{"formula": "amorphous Al2O3 with 7.2 F per nm²", "case": "surface Al atom (bonded to 4 O and F, and to O of the adsorbate; 1.7 Å below the adsorbate-free surface's top heavy atom) beside intact adsorbed hexafluoroacetylacetone (enol), coverage 0.90 per nm²", "xc": "r2SCAN ΔSCF on r2SCAN+rVV10 geometries", "remark": "its lab check passed, but had no case like this; one small patch, and a learned potential made the glass; the surface is metastable, as it has a lower form; its calibration, in a metal, may not carry over", "Al 2p3/2 core ionization energy (relative to the vacuum level of the surface with no adsorbate, calibrated using one experimental peak) [eV]": 81.92}
{"formula": "α-cristobalite SiO2(101) with 4.9 NH2 per nm²", "case": "Al atom (in C4H10AlO; bonded to O and C, and to 2 N of the surface) of the adsorbed product of the step N-H* + AlMe2(OiPr) → N-AlMe(OiPr)* + CH4, coverage 0.61 per nm²", "xc": "HSE06 ΔSCF on r2SCAN+rVV10 geometries", "remark": "its lab check passed, but had no case like this; one of several forms of this termination; the surface is metastable, as it has a lower form; its calibration, in a metal, may not carry over; the product may have lower forms", "Al 2p3/2 core ionization energy (relative to the vacuum level of the surface with no adsorbate, calibrated using one experimental peak) [eV]": 77.54}
{"formula": "AlN(0001), with three F for every four top Al atoms", "case": "surface Al atom (bonded to 3 N, and to Br of the adsorbate; 1.7 Å below the adsorbate-free surface's top heavy atom) beside reacted HBr (split into Br (on Al) and H (on F)), coverage 1.00 per nm²", "xc": "HSE06 ΔSCF on r2SCAN+rVV10 geometries", "remark": "its lab check passed, but had no case like this; the slab has an unscreened polarization field; the slab's own field lowers the top's lines by roughly 0.55 eV against the substrate's; its calibration, in a metal, may not carry over; other products may be lower", "Al 2p3/2 core ionization energy (relative to the vacuum level of the surface with no adsorbate, calibrated using one experimental peak) [eV]": 80.32}
{"formula": "Al(111) (clean surface)", "case": "surface Al atom (bonded to 9 Al, and to Si of the adsorbate; 0.3 Å above the adsorbate-free surface's top heavy atom) beside intact adsorbed SiH2I2, coverage 0.91 per nm²", "xc": "r2SCAN ΔSCF on r2SCAN+rVV10 geometries", "remark": "its lab check passed, but had no case like this", "BE(Al 2p3/2) relative to the Fermi edge with single-line experimental calibration [eV]": 72.59, "XPS chemical shift of Al 2p3/2 from the substrate component [eV]": -0.06, "initial-state contribution to the Al 2p3/2 core-level shift relative to the substrate peak [eV]": -0.08, "final-state relaxation term in BE(Al 2p3/2) − BE(substrate Al 2p3/2) [eV]": 0.02}
{"formula": "hydroxylated monoclinic HfO2(001), with 7.6 bridging OH per nm²", "case": "Al atom (in AlCl2; bonded to 2 Cl, and to 3 O of the surface) of reacted AlCl3 (split into AlCl2 (on Hf and O) and Cl (on Hf)), coverage 0.95 per nm²", "xc": "r2SCAN ΔSCF on r2SCAN+rVV10 geometries", "remark": "its lab check passed, but had no case like this; its calibration, in a metal, may not carry over; other products may be lower", "Al 2p3/2 core ionization energy (relative to the vacuum level of the surface with no adsorbate, calibrated using one experimental peak) [eV]": 79.65}